Computed values

Calculations on monoclinic LaCrSbO$_{6}$ (Cc) with r2SCAN+U and HSE06 yield an elastic tensor component C$_{11}$ of 255 GPa, an elastic tensor component C$_{12}$ of 133 GPa, an elastic tensor component C$_{13}$ of 91.3 GPa, an elastic tensor component C$_{22}$ of 262 GPa, an elastic tensor component C$_{23}$ of 95.6 GPa and an elastic tensor component C$_{33}$ of 176 GPa.
Calculations on low-temperature argyrodite Li$_{6}$AsS$_{5}$I with r2SCAN meta-GGA yield an elastic tensor component C$_{44}$ of 15.1 GPa, an elastic tensor component C$_{55}$ of 14.4 GPa, an elastic tensor component C$_{66}$ of 15.7 GPa, an elastic tensor component C$_{15}$ of 1.9 GPa, an elastic tensor component C$_{25}$ of 0.2 GPa and an elastic tensor component C$_{35}$ of 0.3 GPa.
Calculations on trigonal Sr$_{3}$Ga$_{3}$Ge$_{2}$TaO$_{14}$ (P321) with r2SCAN meta-GGA yield an elastic tensor component C$_{11}$ of 150 GPa, an elastic tensor component C$_{12}$ of 68.2 GPa, an elastic tensor component C$_{13}$ of 73.8 GPa, an elastic tensor component C$_{33}$ of 197 GPa, an elastic tensor component C$_{44}$ of 52.4 GPa and an elastic tensor component C$_{14}$ of -5.7 GPa.
With r2SCAN+rVV10 and r2SCAN, we obtain for orthorhombic BaCaMgP$_{2}$ (Cmc2$_{1}$) an elastic tensor component C$_{11}$ of 108 GPa, an elastic tensor component C$_{12}$ of 40.3 GPa, an elastic tensor component C$_{13}$ of 25.0 GPa, an elastic tensor component C$_{22}$ of 95.3 GPa, an elastic tensor component C$_{23}$ of 29.8 GPa and an elastic tensor component C$_{33}$ of 65.1 GPa.
With r2SCAN meta-GGA, we obtain for AlAsO4 (I-4) an elastic tensor component C$_{16}$ of -0.6 GPa.
Calculations on half-Heusler YNiSb with r2SCAN meta-GGA yield an elastic tensor component C$_{11}$ of 205 GPa, an elastic tensor component C$_{12}$ of 44.9 GPa and an elastic tensor component C$_{44}$ of 51.2 GPa.
With r2SCAN meta-GGA, we obtain for monoclinic ordered Ba$_{1.5}$Sr$_{0.5}$NF (Cm) an elastic tensor component C$_{44}$ of 29.8 GPa, an elastic tensor component C$_{55}$ of 16.5 GPa, an elastic tensor component C$_{66}$ of 23.9 GPa, an elastic tensor component C$_{15}$ of 1.4 GPa, an elastic tensor component C$_{25}$ of -1.6 GPa and an elastic tensor component C$_{35}$ of -6.7 GPa.
Calculations on orthorhombic BaGa$_{4}$O$_{7}$ (Pmn2$_{1}$) with r2SCAN meta-GGA yield an elastic tensor component C$_{44}$ of 30.3 GPa, an elastic tensor component C$_{55}$ of 33.5 GPa and an elastic tensor component C$_{66}$ of 18.5 GPa.
Calculations on CuCrV4O12 (C2) with r2SCAN+U and HSE06 yield an elastic tensor component C$_{11}$ of 130 GPa, an elastic tensor component C$_{12}$ of 57.7 GPa, an elastic tensor component C$_{13}$ of 53.2 GPa, an elastic tensor component C$_{22}$ of 103 GPa, an elastic tensor component C$_{23}$ of 50.4 GPa and an elastic tensor component C$_{33}$ of 116 GPa.
Calculations on rhombohedral CaBi$_{2}$FeO$_{6}$ (R3) with r2SCAN+U and HSE06 yield an elastic tensor component C$_{11}$ of 194 GPa, an elastic tensor component C$_{12}$ of 122 GPa, an elastic tensor component C$_{13}$ of 72.7 GPa, an elastic tensor component C$_{33}$ of 132 GPa, an elastic tensor component C$_{44}$ of 44.8 GPa and an elastic tensor component C$_{14}$ of -3.9 GPa.
With r2SCAN+rVV10 and r2SCAN, we obtain for SrTeSe2 (Pm) an elastic tensor component C$_{11}$ of 47.5 GPa, an elastic tensor component C$_{12}$ of 15.8 GPa, an elastic tensor component C$_{13}$ of 16.9 GPa, an elastic tensor component C$_{22}$ of 84.0 GPa, an elastic tensor component C$_{23}$ of 30.3 GPa and an elastic tensor component C$_{33}$ of 57.2 GPa.
With r2SCAN+rVV10 and r2SCAN, we obtain for La3AlS6 (Cmc21) an elastic tensor component C$_{11}$ of 107 GPa, an elastic tensor component C$_{12}$ of 42.4 GPa, an elastic tensor component C$_{13}$ of 46.7 GPa, an elastic tensor component C$_{22}$ of 97.1 GPa, an elastic tensor component C$_{23}$ of 40.6 GPa and an elastic tensor component C$_{33}$ of 118 GPa.